DFT results

We ran r²SCAN on C on Si's site next to a vacancy of Si in α-quartz SiO2 (space group P3221) (charge 0, C1 symmetry, local vibrational mode: the 5th highest of 5, in a phonon gap) (remark: its lab check passed, but had no case like this; may depend on the cell's size and k-points; may lie within the host's longitudinal optical band) and found that its harmonic frequency is 888 cm⁻¹ and its harmonic vibrational frequency with ¹⁸O substituted for ¹⁶O at the defect O atom is 885 cm⁻¹.
We ran HSE06 at r2SCAN's lattice on a N_{i}-H_{i} pair in m-HfO2 (charge +2, C1 symmetry, local vibrational mode: the highest of 4, mainly a stretch of N-H) (remark: the structure may be metastable in r2SCAN) and found that its harmonic frequency is 3317 cm⁻¹.
When B on C's site next to interstitial H in 4H-SiC (space group P63mc) (4H polytype, charge 0, Cs symmetry, local vibrational mode: the 2nd highest of 2, a bend or wag of H across its bond to B) is calculated with RPBE at r2SCAN's lattice, the harmonic frequency is 1508 cm⁻¹.
When the band of the antisymmetric C-H stretch of CH3 bonded to N (the higher in wavenumber of 2 such; 2 modes per cell) at the reacting site after the step O-H* + Hf(NEtMe)4 → O-Hf(NEtMe)3* + HNEtMe on OH/H-terminated Si(100)-(2×1) (one of each per dimer, all OH on the same side of the dimer row) (simulation cell of 1.2 nm²) is calculated with rev-vdW-DF2 (remark: the product may have lower forms), the harmonic band position averaged over modes with intensities as weights is 2973 cm⁻¹.
We ran r2SCAN+rVV10 on the band of the O-H stretch of OH bonded to two Al (the higher in wavenumber of 2 such; 3 modes per cell) at the reacting site before the step O-H* + SiMe3(NMe2) → O-SiMe3* + HNMe2 on hydroxylated α-Al2O3(0001), with 15.3 bridging OH per nm² (1.4 nm² cell) (remark: such values missed their lab check in r2SCAN+rVV10) and found that its harmonic band position averaged over modes with intensities as weights is 3865 cm⁻¹, its Morse estimate of the anharmonic vibrational wave number is 3678 cm⁻¹ and its harmonic wavenumber after deuteration (H → D) is 2813 cm⁻¹.
We ran HSE06-D3(BJ) on the band of the umbrella of CH3 bonded to Si (2 modes per cell) at the reacting site after the step N-H* + SiMe3Cl → N-SiMe2Cl* + CH4 on β-Si3N4(0001) with 6.0 NH2/nm² and 6.0 NH/nm² (simulation cell of 1.5 nm²) (remark: such values missed their lab check in r2SCAN+rVV10; the product may have lower forms) and found that its harmonic band position averaged over modes with intensities as weights is 1272 cm⁻¹.